DFT results

With DD-r2SCANH+SOC, we obtain for YAlO3 (space group Imma) a calculated direct gap E_g,dir of 7.205 eV.